Calculated properties

a-InGaZnO$_4$ cooled at a rate of 270 × 10¹² K/s, Zn atom (neighbours O at 1.93, 1.94, 2.03 and 2.19 Å; nearest metal Ga at 2.87 Å; 2.46 Å from the defect) at an O vacancy (charge +1; the missing O was bonded to 1 In and 3 Zn; nearest metals In at 1.8 Å, Zn at 2.2 Å, Zn at 2.4 Å, Zn at 2.5 Å and Ga at 3.5 Å) by LAK on r2SCAN geometries (remark: not checked against measurements; a learned potential made the glass; it may ionize in a larger cell; the isotropic part lacks core polarization; this form is never the stable one in HSE06) => zinc-67 isotropic hyperfine constant 16.1 MHz, ⁶⁷Zn hyperfine tensor eigenvalue closest to zero 12.3 MHz, ⁶⁷Zn hyperfine coupling A$_{yy}$ (intermediate-magnitude principal value) 14.1 MHz, ⁶⁷Zn hyperfine principal value (largest in magnitude) 21.9 MHz
gas-phase electron–La(SiH$_3$)Cl$_2$ collision process yielding the La(SiH$_3$)Cl⁺ fragment ion, a neutral Cl atom and 2 free electrons by PBE0-D3(BJ)//ωB97X-D3(BJ) (remark: not checked against measurements) => thermochemical threshold at 0 K 11.01 eV